Computed values

LaLuO3 (P63/mmc, #194), neutral Lu vacancy defect, pure-element reservoirs, 30-atom supercell by r2SCAN → defect formation energy 14.18 eV
Cs2SnCl2At2 (100) (I4/mmm, #139), 8.3 Å thick film by PBEsol → ionization potential (IP) 4.68 eV
Hf2PtSi2 (P4/mbm, #127) by r2SCAN → lattice parameter along the a axis 6.344 Å, c 4.056 Å, mass per unit volume 12.37 g/cm3, mean nearest-neighbor separation 2.512 Å, min. internuclear distance 2.334 Å
Mg6Pd2Zn (11-20) (P-3m1, #164), 4.6 Å thick film by HISS → work function 3.53 eV
Ti2VSi2Ge (100) (Cmmm, #65), 10.6 Å thick film by r2SCAN → mean nearest-neighbor separation 2.516 Å, extent of the slab's atomic coordinates along the surface normal 9.657 Å, min. internuclear distance 2.401 Å
Hf2Bi3Sb3 (Cm) by r2SCAN → average distance from Bi to its 3 nearest neighbors 3.081 Å, average distance from Sb to its 3 nearest neighbors 3.031 Å
MnCoPdNi (P42/mmc, #131), Au dopant on a Co site, 1/8 substitution by PBEsol → DOS near EF (about ±0.4 eV) 1.209 states/eV per atom, spin polarization P close to the Fermi level -5.11 %, total spin magnetic moment of the cell 43.51 μ_B, largest local spin magnetic moment μ_spin 3.288 μ_B
Ta3Nb3Co4Cu2 (I4/mmm, #139) by MACE-MPA-0 (machine-learned potential) → polycrystalline shear wave velocity 2.112 km/s, θD from elastic constants 290.8 K
TaPd3 (Pmmn), (100) surface, 9.1 Å film by r²SCAN+SOC (remark: doubtful: it includes the strain energy of another functional's geometry) → E_surf 1.94 J m-2
La2Pd3Zn6 (P31m, #157), neutral La vacancy defect, simulation box of 33 atoms by r²SCAN+SOC → DOS near EF (about ±0.4 eV) 0.460 states/eV per atom
Ca2MgCu2 (P-3m1, #164), Pb dopant on a Mg site, 1/6 substitution by r²SCAN+rVV10 → DOS near EF (about ±0.4 eV) 0.619 states/eV per atom
SrH4N2 (001) (I41/amd, #141), 5.5 Å thick film by HSE06 → computed energy gap 3.40 eV
Rb3OI (Pm-3m, #221), S dopant on an I site, 1/8 substitution by r²SCAN+D4 → total spin magnetic moment of the cell 1 μ_B, largest local spin magnetic moment μ_spin 0.138 μ_B
Pt3Ni (110) (Pmmm, #47), 6.6 Å thick film by HSE06 → work function 5.17 eV
NbMo2CrN4 (P3m1), Ta substituting for Nb, 1 in 4 by r2SCAN → lattice parameter along the a axis 2.823 Å, c 11.24 Å, mean distance between the dopant and its 6 nearest neighbours 2.232 Å, lattice volume change on a per-atom basis 0.010 %
BaTaRuAs2 (I-4m2, #119), Sn dopant on an As site, 1/10 substitution by HSE06 → DOS near EF (about ±0.4 eV) 0.345 states/eV per atom
Sc5Ga2Sn (Fmmm, #69), neutral Sc-on-Ga antisite defect, simulation box of 32 atoms by PBEsol → DOS near EF (about ±0.4 eV) 1.158 states/eV per atom
NbSnS3Se (Pm, #6) by HSE03 → DOS near EF (about ±0.4 eV) 0.321 states/eV per atom
CdHgZn2Te4 (010) (Cm, #8), 4.4 Å thick film by HSE06 → ionization potential (IP) 6.00 eV
In2Al5GaP6Sb2 (Cm, #8) by r2SCAN → average distance from Ga to its 4 nearest neighbors 2.503 Å, average distance from Al to its 4 nearest neighbors 2.480 Å
LaIrCoP2 (I-4m2, #119), As dopant on a P site, 25% As doping by HSE03+SOC → DOS near EF (about ±0.4 eV) 0.372 states/eV per atom
Zr2Sn3S3Se7 (Cm, #8), 2D form, 2 layers thick by r²SCAN+D3(BJ) → mean nearest-neighbor separation 2.628 Å, z_max − z_min of the atomic positions 9.731 Å, average interlayer distance d 6.223 Å
Nb3Te4 (P63/m) by r²SCAN-L → DOS near EF (about ±0.4 eV) 0.448 states/eV per atom
Hf2Ta3, film, in (001) orientation,, film thickness ~9 Å, {433}-oriented with respect to the parent cubic axes, Zr in place of the outermost Hf by vdW-DF3-opt1 → DOS near EF (about ±0.2 eV) 1.197 states/eV per atom